{"compound": "orthorhombic Co5Ni3Fe2", "space_group": "Amm2", "system": "on the lattice of Co5Ni3Pt2", "method": "HSE06", "density of states N(E) averaged over approximately E_F ± 0.2 eV [states/eV per atom]": 0.284, "degree of spin polarisation around E_F [%]": -18.90, "maximum local spin moment [μ_B]": 3.312}
{"compound": "B1 cadmium monoxide", "system": "+1% biaxial strain in the (001) plane", "method": "vdW-DF3-opt2", "density of states N(E) averaged over approximately E_F ± 0.2 eV [states/eV per atom]": 0.225, "⟨v_F⟩ [10⁵ m/s]": 2.234, "energy difference ΔE with respect to the unstrained lattice [meV/atom]": 1.493, "avg. in-plane stress (+ = tension) [GPa]": 1.852}
{"compound": "orthorhombic SnIn2GeP4", "space_group": "Fmm2", "method": "LAK", "density of states N(E) averaged over approximately E_F ± 0.2 eV [states/eV per atom]": 0.078}
{"compound": "AlB2-type BaGa2", "space_group": "P6/mmm", "method": "r2SCAN+SOC", "density of states N(E) averaged over approximately E_F ± 0.2 eV [states/eV per atom]": 0.566}
{"compound": "tetragonal Hf3Te2", "space_group": "I4/mmm", "method": "vdW-DF2", "density of states N(E) averaged over approximately E_F ± 0.2 eV [states/eV per atom]": 0.645}
{"compound": "tetragonal Sc6AlSn", "space_group": "P4/mmm", "system": "+3% shear strain between [001] and [100]", "method": "r2SCAN", "density of states N(E) averaged over approximately E_F ± 0.2 eV [states/eV per atom]": 1.693, "energy difference ΔE with respect to the unstrained lattice [meV/atom]": 3.357, "shearing stress (τ) [GPa]": 1.552}
{"compound": "tetragonal Sc5Ag4Li", "space_group": "P4/mmm", "method": "HSEsol", "density of states N(E) averaged over approximately E_F ± 0.2 eV [states/eV per atom]": 0.645}
{"compound": "monoclinic HfNbCoSi2", "space_group": "C2/m", "system": "+1.5% biaxial strain in the (010) plane", "method": "HSE06", "density of states N(E) averaged over approximately E_F ± 0.2 eV [states/eV per atom]": 0.385, "energy difference ΔE with respect to the unstrained lattice [meV/atom]": 6.375, "avg. in-plane stress (+ = tension) [GPa]": 4.339}
{"compound": "Sn4CSi3", "space_group": "Amm2", "method": "r2SCAN", "density of states N(E) averaged over approximately E_F ± 0.2 eV [states/eV per atom]": 0.081}
{"compound": "cubic Cd3PbTe4", "space_group": "Pm-3m", "method": "r2SCAN", "density of states N(E) averaged over approximately E_F ± 0.2 eV [states/eV per atom]": 0.221}
{"compound": "B2 LuZn", "system": "-2.4% biaxial strain in the (001) plane", "method": "rev-vdW-DF2", "density of states N(E) averaged over approximately E_F ± 0.2 eV [states/eV per atom]": 0.888, "⟨v_F⟩ [10⁵ m/s]": 3.706, "energy difference ΔE with respect to the unstrained lattice [meV/atom]": 6.266, "avg. in-plane stress (+ = tension) [GPa]": -2.234}
{"compound": "cubic elemental lead", "space_group": "Im-3m", "system": "+1% uniaxial strain along [001], other dimensions held", "method": "r2SCAN", "density of states N(E) averaged over approximately E_F ± 0.2 eV [states/eV per atom]": 0.575, "⟨v_F⟩ [10⁵ m/s]": 13.46, "energy difference ΔE with respect to the unstrained lattice [meV/atom]": 0.231, "uniaxial normal stress (compression negative) [GPa]": 0.274}
{"compound": "rhombohedral calcium subnitride", "space_group": "R-3m", "method": "rev-vdW-DF2", "density of states N(E) averaged over approximately E_F ± 0.2 eV [states/eV per atom]": 0.306, "⟨v_F⟩ [10⁵ m/s]": 4.521}
{"compound": "trigonal BaPbAu2As2", "space_group": "P-3m1", "system": "+1.6% biaxial strain in the (11-20) plane", "method": "HSE06", "density of states N(E) averaged over approximately E_F ± 0.2 eV [states/eV per atom]": 0.116}
{"compound": "D0a NbPt3", "system": "+1% biaxial strain in the (100) plane, other dimensions held", "method": "TM", "density of states N(E) averaged over approximately E_F ± 0.2 eV [states/eV per atom]": 0.610}
{"compound": "La4RhLi3", "space_group": "Pmm2", "method": "HSEsol", "density of states N(E) averaged over approximately E_F ± 0.2 eV [states/eV per atom]": 0.760}